## Ge$_{2}$AsTe$_{6}$ [No. 15], P$_{i}$
r2SCAN+rVV10 results
remark: with the framework broken
binding energy for single-P insertion: -0.31 eV

## beta-Mg$_{2}$SiO$_{4}$, P$_{i}$
r2SCAN results
remark: with the framework broken
binding energy for single-P insertion: -7.15 eV

## Hf$_{2}$Ti$_{3}$N$_{4}$ [No. 164], P$_{i}$
r2SCAN results
binding energy for single-P insertion: 0.10 eV
ΔV on adding one P atom: 14.9 Å^3
net cell magnetic moment change ΔM for one added P atom: 0.00 Bohr magnetons

## Ni5Si2 [Cccm], interstitial P
r2SCAN results
remark: with one Si atom pushed out of its site, with the framework broken
binding energy for single-P insertion: -0.24 eV

## Sc2AsS [R-3m], interstitial P
r2SCAN results
remark: with one S atom pushed out of its site, with the framework broken
binding energy for single-P insertion: -2.68 eV

## MgCd$_{3}$Te$_{4}$ [No. 215], P$_{i}$
r2SCAN+rVV10 results
binding energy for single-P insertion: -2.50 eV
ΔV on adding one P atom: 28.7 Å^3
net cell magnetic moment change ΔM for one added P atom: 1 Bohr magnetons

## V5SiC2 [I4/mcm], interstitial P
r2SCAN results
remark: with one Si atom pushed out of its site, with the framework broken
binding energy for single-P insertion: -2.49 eV

## MgCdO$_{2}$ [No. 166], P$_{i}$
r2SCAN results
binding energy for single-P insertion: -5.34 eV
ΔV on adding one P atom: 29.3 Å^3
net cell magnetic moment change ΔM for one added P atom: 1 Bohr magnetons

## SrSiO$_{3}$ [No. 2], P$_{i}$
r2SCAN results
binding energy for single-P insertion: -3.56 eV
ΔV on adding one P atom: 21.6 Å^3
net cell magnetic moment change ΔM for one added P atom: 1 Bohr magnetons

## V$_{5}$C$_{2}$ [No. 15], P$_{i}$
r2SCAN results
remark: with one C atom pushed out of its site, with the framework broken
binding energy for single-P insertion: 0.99 eV

## Pd$_{9}$Si$_{2}$ [No. 62], P$_{i}$
r2SCAN results
binding energy for single-P insertion: 1.44 eV
ΔV on adding one P atom: 14.1 Å^3
net cell magnetic moment change ΔM for one added P atom: 0.00 Bohr magnetons

## HfZrO$_{4}$ [No. 14], P$_{i}$
r2SCAN results
remark: with the framework broken
binding energy for single-P insertion: -5.40 eV

## ScTi$_{2}$N [No. 65], P$_{i}$
r2SCAN results
binding energy for single-P insertion: 0.44 eV
ΔV on adding one P atom: 19.4 Å^3
net cell magnetic moment change ΔM for one added P atom: 0.00 Bohr magnetons

## orthorhombic BeSiN2 [Pna21], interstitial P
r2SCAN results
binding energy for single-P insertion: -9.47 eV
ΔV on adding one P atom: 22.5 Å^3
net cell magnetic moment change ΔM for one added P atom: 1 Bohr magnetons

## ScHf$_{5}$N$_{6}$ [No. 12], P$_{i}$
r2SCAN results
remark: with one N atom pushed out of its site
binding energy for single-P insertion: -5.97 eV
ΔV on adding one P atom: 21.2 Å^3

## Ti$_{4}$Ta$_{2}$C$_{5}$ [No. 12], P$_{i}$
r2SCAN results
binding energy for single-P insertion: -0.29 eV
ΔV on adding one P atom: 11.4 Å^3
net cell magnetic moment change ΔM for one added P atom: 0.00 Bohr magnetons

## Ni$_{5}$Ge$_{2}$ [No. 185], P$_{i}$
r2SCAN results
remark: with one Ge atom pushed out of its site, with the framework broken
binding energy for single-P insertion: 0.40 eV

## WMo [Fd-3m], interstitial P
r2SCAN results
remark: sensitive to the k-mesh
binding energy for single-P insertion: -4.61 eV

## Ta4BTe8 [Pbam], interstitial P
r2SCAN+rVV10 results
binding energy for single-P insertion: -0.62 eV
ΔV on adding one P atom: 60.0 Å^3
net cell magnetic moment change ΔM for one added P atom: 0.00 Bohr magnetons

## Ni$_{9}$GaB$_{8}$ [No. 63], P$_{i}$
r2SCAN results
remark: with one B atom pushed out of its site, with the framework broken
binding energy for single-P insertion: -1.85 eV

## Sc$_{3}$SbTe$_{2}$ [No. 71], P$_{i}$
r2SCAN+rVV10 results
binding energy for single-P insertion: -1.29 eV
ΔV on adding one P atom: 31.4 Å^3
net cell magnetic moment change ΔM for one added P atom: 0.00 Bohr magnetons

## Nb$_{3}$SiC [No. 63], P$_{i}$
r2SCAN results
remark: with one C atom pushed out of its site, with the framework broken
binding energy for single-P insertion: -2.81 eV

## Ca$_{2}$Ga$_{3}$ [No. 43], P$_{i}$
r2SCAN results
remark: sensitive to the k-mesh, with the framework broken
binding energy for single-P insertion: 0.24 eV